Simulation summary

[DFT (r2SCAN)] Ca2ZrSnO6 in R3: phonon free energy Fph(50 K) = 62 meV per atom, phonon free energy Fph(100 K) = 61 meV per atom, phonon free energy Fph(200 K) = 52 meV per atom, phonon free energy Fph(298 K) = 35 meV per atom, phonon free energy Fph(600 K) = -52 meV per atom, phonon free energy Fph(1000 K) = -225 meV per atom
[r2SCAN+U] GaMoF6 in R-3, no. 148: phonon free energy Fph(50 K) = 56 meV per atom, phonon free energy Fph(100 K) = 54 meV per atom, phonon free energy Fph(200 K) = 44 meV per atom, phonon free energy Fph(298 K) = 25 meV per atom, phonon free energy Fph(600 K) = -71 meV per atom, phonon free energy Fph(1000 K) = -254 meV per atom
[DFT (r2SCAN)] Fe3ZnC in R-3m, no. 166: phonon free energy Fph(50 K) = 54 meV per atom, phonon free energy Fph(100 K) = 52 meV per atom, phonon free energy Fph(200 K) = 40 meV per atom, phonon free energy Fph(298 K) = 18 meV per atom, phonon free energy Fph(600 K) = -85 meV per atom, phonon free energy Fph(1000 K) = -279 meV per atom
[r2SCAN+rVV10] rubidium sulfide in Pnma, no. 62: phonon free energy Fph(50 K) = 16 meV per atom, phonon free energy Fph(100 K) = 8 meV per atom, phonon free energy Fph(200 K) = -24 meV per atom, phonon free energy Fph(298 K) = -68 meV per atom, phonon free energy Fph(600 K) = -246 meV per atom, phonon free energy Fph(1000 K) = -542 meV per atom
[r2SCAN+rVV10] Cs2NaYSb2 in Ibam: phonon free energy Fph(50 K) = 15 meV per atom, phonon free energy Fph(100 K) = 6 meV per atom, phonon free energy Fph(200 K) = -28 meV per atom, phonon free energy Fph(298 K) = -74 meV per atom, phonon free energy Fph(600 K) = -258 meV per atom, phonon free energy Fph(1000 K) = -562 meV per atom
[DFT (r2SCAN)] HZO in P-1, no. 2: phonon free energy Fph(50 K) = 69 meV per atom, phonon free energy Fph(100 K) = 68 meV per atom, phonon free energy Fph(200 K) = 60 meV per atom, phonon free energy Fph(298 K) = 45 meV per atom, phonon free energy Fph(600 K) = -36 meV per atom, phonon free energy Fph(1000 K) = -198 meV per atom
[DFT (r2SCAN)] rock-salt YN in Fm-3m: phonon free energy Fph(50 K) = 55 meV per atom, phonon free energy Fph(100 K) = 54 meV per atom, phonon free energy Fph(200 K) = 44 meV per atom, phonon free energy Fph(298 K) = 26 meV per atom, phonon free energy Fph(600 K) = -67 meV per atom, phonon free energy Fph(1000 K) = -248 meV per atom
[r2SCAN+rVV10] Lu(OH)2Cl in P21/m, no. 11: phonon free energy Fph(50 K) = 139 meV per atom, phonon free energy Fph(100 K) = 138 meV per atom, phonon free energy Fph(200 K) = 129 meV per atom, phonon free energy Fph(298 K) = 114 meV per atom, phonon free energy Fph(600 K) = 36 meV per atom, phonon free energy Fph(1000 K) = -116 meV per atom
[r2SCAN+U] perovskite potassium cobalt fluoride in Pm-3m, no. 221: phonon free energy Fph(50 K) = 41 meV per atom, phonon free energy Fph(100 K) = 38 meV per atom, phonon free energy Fph(200 K) = 23 meV per atom, phonon free energy Fph(298 K) = -2 meV per atom, phonon free energy Fph(600 K) = -119 meV per atom, phonon free energy Fph(1000 K) = -333 meV per atom
[r2SCAN+rVV10] SnGe2Se3 in P3m1, no. 156: phonon free energy Fph(50 K) = 19 meV per atom, phonon free energy Fph(100 K) = 13 meV per atom, phonon free energy Fph(200 K) = -15 meV per atom, phonon free energy Fph(298 K) = -54 meV per atom, phonon free energy Fph(600 K) = -218 meV per atom, phonon free energy Fph(1000 K) = -496 meV per atom
[DFT (r2SCAN)] Cu3NbTeSe3 in R3m, no. 160: phonon free energy Fph(50 K) = 28 meV per atom, phonon free energy Fph(100 K) = 23 meV per atom, phonon free energy Fph(200 K) = 1 meV per atom, phonon free energy Fph(298 K) = -32 meV per atom, phonon free energy Fph(600 K) = -176 meV per atom, phonon free energy Fph(1000 K) = -427 meV per atom
[DFT (r2SCAN)] ThPd2Si2 in I4/mmm, no. 139: phonon free energy Fph(50 K) = 33 meV per atom, phonon free energy Fph(100 K) = 28 meV per atom, phonon free energy Fph(200 K) = 9 meV per atom, phonon free energy Fph(298 K) = -21 meV per atom, phonon free energy Fph(600 K) = -157 meV per atom, phonon free energy Fph(1000 K) = -395 meV per atom
[r2SCAN+U] TaV2O6 in Amm2, no. 38: phonon free energy Fph(50 K) = 71 meV per atom, phonon free energy Fph(100 K) = 70 meV per atom, phonon free energy Fph(200 K) = 63 meV per atom, phonon free energy Fph(298 K) = 49 meV per atom, phonon free energy Fph(600 K) = -29 meV per atom, phonon free energy Fph(1000 K) = -187 meV per atom
[DFT (r2SCAN)] Ag2CdSiS4 in I-42m, no. 121: phonon free energy Fph(50 K) = 37 meV per atom, phonon free energy Fph(100 K) = 31 meV per atom, phonon free energy Fph(200 K) = 9 meV per atom, phonon free energy Fph(298 K) = -22 meV per atom, phonon free energy Fph(600 K) = -160 meV per atom, phonon free energy Fph(1000 K) = -402 meV per atom
[DFT (r2SCAN)] BaLa(BO3)2 in C2/c, no. 15: phonon free energy Fph(50 K) = 79 meV per atom, phonon free energy Fph(100 K) = 76 meV per atom, phonon free energy Fph(200 K) = 63 meV per atom, phonon free energy Fph(298 K) = 42 meV per atom, phonon free energy Fph(600 K) = -55 meV per atom, phonon free energy Fph(1000 K) = -236 meV per atom
[r2SCAN+rVV10] Ba2Ca2SbAsO in I4mm, no. 107: phonon free energy Fph(50 K) = 27 meV per atom, phonon free energy Fph(100 K) = 22 meV per atom, phonon free energy Fph(200 K) = 0.0 meV per atom, phonon free energy Fph(298 K) = -34 meV per atom, phonon free energy Fph(600 K) = -180 meV per atom, phonon free energy Fph(1000 K) = -434 meV per atom